- Nd2Si2O7 in P-1: DFT-HSE06 ρ_calc 5.42 g/cm³, decomposition energy (negative if stable) -23 meV/atom [experimental value: Nd2Si2O7 (P41): density = 5382 kg/m³, or 5.382 g/cm³ (293 K)]